First-principles data

| Compound | Symmetry | Functional | Result |
|---|---|---|---|
| trigonal BaH8Na2Ni | P-3m1 | DFT-r2SCAN | mh* (ab plane) 0.50 m0; c-axis hole mass mh,c 7.6 m0 |
| rhombohedral Br2SiY2 | R-3m | r²SCAN+rVV10 | mh* (ab plane) 0.71 m0; c-axis hole mass mh,c 18 m0 |
| triclinic AuBr2 | P-1 | r²SCAN+rVV10 | hole effective mass at 19° from the c axis 1.4 m0; hole effective mass mh* at 15° from the b* axis 2.2 m0; hole effective mass at 26° from the normal to the bc plane 4.1 m0 |
| orthorhombic MgO4RhSc | Imma | DFT-r2SCAN | effective mass of holes in the b direction 1.5 m0; c-axis hole mass mh,c 1.9 m0; a-axis hole mass mh,a 2.6 m0 |